Calculated properties

Task: estimate the BEEF-vdW result for SrPdSb (space group P6<sub>3</sub>/mmc, No. 194) (remark: doubtful: it includes the strain energy of another functional's geometry).
Answer: heat of formation -0.88 eV per atom

Task: estimate the HSE result for LaLuCu<sub>2</sub>O<sub>2</sub>Se<sub>2</sub> (space group P4mm, No. 99).
Answer: computed max. energy gap near E<sub>F</sub> 2.078 eV and computed HOMO-LUMO energy gap ΔE<sub>HL</sub> 2.078 eV

Q: What does DFT-LDA give for lead at the gold position (Pb<sub>Au</sub>) in Ca<sub>2</sub>AuAg (space group Fm-3m, No. 225) (1 of 8 replaced) (remark: doubtful: it includes the strain energy of another functional's geometry)?
A: The substitution energy is 0.36 eV.

Task: estimate the HSE result for a (111)-oriented slab of YbTl<sub>3</sub> (thickness ~8 Å, Pb replacing the outermost Tl atoms) (remark: doubtful).
Answer: vacuum work function 3.76 eV

Q: What does r²SCAN+SOC give for the (010) surface of Ba<sub>4</sub>Sr<sub>3</sub>Ca<sub>2</sub> (space group C2/m, No. 12) (d<sub>slab</sub> = 10.0 Å)?
A: The density of states N(E) averaged over approximately E<sub>F</sub> ± 0.2 eV is 1.481 states/eV per atom.

Q: What does MACE-MPA-0 (machine-learned potential) give for a neutral niobium-on-indium antisite defect (Nb<sub>In</sub>) in HfNbIn (space group I4mm, No. 107) (27-atom supercell, elemental reference states)?
A: The defect formation enthalpy ΔH<sub>f</sub> is 0.39 eV.

Q: What does r²SCAN give for Ti substituting for Zr (15-fold site) in MgZr3N (space group Cmcm) (1 in 18)?
A: The substitution energy is 0.42 eV.

Q: What does PET-MAD-S 1.6 (machine-learned potential) give for Ag<sub>2</sub>SnS<sub>2</sub>Se (space group Cmc2<sub>1</sub>, No. 36) (remark: without LO-TO splitting)?
A: The highest optical phonon frequency at Γ is 347 cm⁻¹.

Q: What does r²SCAN give for Al<sub>3</sub>PAsSb (space group C222, No. 21)?
A: The heat of formation is -0.50 eV per atom.

Task: estimate the PET-OMat-S+D3(BJ) (machine-learned potential) result for neutral interstitial indium (In<sub>i</sub>) in In<sub>5</sub>NP<sub>4</sub> (space group Cm, No. 8) (30-atom supercell, elemental reference states).
Answer: defect formation enthalpy ΔH<sub>f</sub> 0.46 eV

Q: What does BEEF-vdW give for ZrMn<sub>6</sub>AlInSn<sub>4</sub> (space group P-6m2, No. 187) (remark: doubtful: it includes the strain energy of another functional's geometry)?
A: The ΔE<sub>mix</sub> vs. P-6m2 ZrMn<sub>6</sub>AlSn<sub>5</sub> and P-6m2 ZrMn<sub>6</sub>AlIn<sub>5</sub> is -6.677 meV/atom.

Task: estimate the r²SCAN+D3(BJ)-ATM result for germanium at the indium position (Ge<sub>In</sub>) (site 1 of 2) in ordered In<sub>0.5</sub>Ga<sub>0.5</sub>As (space group I-42m, No. 121) (1 of 8 replaced).
Answer: computed HOMO-LUMO energy gap ΔE<sub>HL</sub> 0.000 eV

Q: What does r²SCAN+rVV10 give for V<sub>2</sub>OH<sub>2</sub>F<sub>2</sub> (space group C2/c, No. 15) (remark: doubtful)?
A: The directionally averaged hole effective mass (harmonic mean) is 3.725 mₑ.

Task: estimate the r²SCAN result for ScPtGa (space group P-6m2, No. 187).
Answer: lattice constant a 4.351 Å and cell parameter along the c axis 3.163 Å

Task: estimate the HSE result for the (100) surface of TiVGe (space group P4/nmm, No. 129) (d<sub>slab</sub> = 10.6 Å).
Answer: computed VBM–CBM gap 0.00 eV

Task: estimate the AM05 result for ZnCdGe2P2As2 (space group C2).
Answer: electron effective mass 0.04 mₑ